Q: What does ωB97M-V//ωB97X-D3(BJ) give for gaseous TeO2F2 (name: difluorodioxotellurium)?
A: The adiabatic electron affinity is 3.38 eV.

Task: estimate the PBE0-D3(BJ)//ωB97X-D3(BJ) result for gaseous Fe(dmbd) (name: (2,3-dimethylbutadiene)iron) (remark: not checked against measurements; a ground state's spin is unsure; the ion may have a lower form).
Answer: adiabatic electron affinity 0.53 eV and anion vertical detachment energy 0.87 eV

Q: What does ωB97M-V//ωB97X-D3(BJ) give for gaseous GaCpCl (name: chloro(cyclopentadienyl)gallium) (remark: not checked against measurements)?
A: The adiabatic electron affinity (the anion is rearranged) is 2.90 eV.

Q: What does CCSD(T)//ωB97X-D3(BJ) give for gaseous GaMe2(OEt) (name: ethoxodimethylgallium) (remark: not checked against measurements; the ion is at best metastable)?
A: The adiabatic electron affinity is 0.03 eV and the anion vertical detachment energy is 0.96 eV.

Task: estimate the PBE0-D3(BJ)//ωB97X-D3(BJ) result for gaseous ZnEt(OSiMe3) (name: ethyl(trimethylsiloxo)zinc) (remark: not checked against measurements; the ion is at best metastable).
Answer: adiabatic electron affinity 0.02 eV and anion vertical detachment energy 1.07 eV

Q: What does ωB97M-V//ωB97X-D3(BJ) give for gaseous Zr(NH2)3(NMe2) (name: triamido(dimethylamido)zirconium) (remark: not checked against measurements; more diffuse functions might bind the anion more; the ion is at best metastable)?
A: The adiabatic electron affinity is -0.59 eV and the anion vertical detachment energy is 0.08 eV.

Q: What does B2GP-PLYP-D3(BJ)//ωB97X-D3(BJ) give for gaseous CF3CF2CHF2 (name: 1,1,1,2,2,3,3-heptafluoropropane) (remark: not checked against measurements; the ion is at best metastable)?
A: The adiabatic electron affinity (the anion is much stretched) is -0.16 eV and the anion vertical detachment energy (the anion is much stretched) is 3.23 eV.

Q: What does PBE0-D3(BJ)//ωB97X-D3(BJ) give for gaseous ZrFCl (name: chlorofluorozirconium) (remark: not checked against measurements; a ground state's spin is unsure)?
A: The adiabatic electron affinity is 1.09 eV and the anion vertical detachment energy is 1.22 eV.

Q: What does ωB97M-V//ωB97X-D3(BJ) give for gaseous BCl(O2CH) (name: chloro(formato)boron) (remark: not checked against measurements)?
A: The adiabatic electron affinity is 1.29 eV.

Task: estimate the PBE0-D3(BJ)//ωB97X-D3(BJ) result for gaseous ZnMe(NEtMe) (name: (ethylmethylamido)(methyl)zinc) (remark: not checked against measurements; the ion is at best metastable).
Answer: adiabatic electron affinity -0.30 eV and anion vertical detachment energy 0.67 eV

Task: estimate the r²SCAN-D4//ωB97X-D3(BJ) result for gaseous RhF (name: rhodium monofluoride) (remark: not checked against measurements; an electronic state is unsure; a ground state's spin is unsure).
Answer: adiabatic electron affinity 1.43 eV

Q: What does ωB97M-V//ωB97X-D3(BJ) give for gaseous Si(allyl)F2 (name: (allyl)difluorosilicon) (remark: not checked against measurements)?
A: The adiabatic electron affinity (the anion is rearranged) is 1.66 eV.

Task: estimate the CCSD(T)//ωB97X-D3(BJ) result for gaseous Se2 (name: diselenium).
Answer: adiabatic electron affinity 1.94 eV

Q: What does PBE0-D3(BJ)//ωB97X-D3(BJ) give for gaseous CH2NHMe (name: methylaminomethyl radical) (remark: this method's mean absolute error is over its lab check's limit; more diffuse functions might bind the anion more; the ion is at best metastable)?
A: The adiabatic electron affinity is -0.65 eV.

Task: estimate the ωB97M-V//ωB97X-D3(BJ) result for gaseous MoCl4(NHMe) (name: tetrachloro(methylamido)molybdenum) (remark: not checked against measurements).
Answer: adiabatic electron affinity 3.86 eV

Task: estimate the B2GP-PLYP-D3(BJ)//ωB97X-D3(BJ) result for gaseous AlMe2(NEtMe) (name: (ethylmethylamido)dimethylaluminium) (remark: not checked against measurements; the ion is at best metastable).
Answer: adiabatic electron affinity -0.25 eV and anion vertical detachment energy 0.41 eV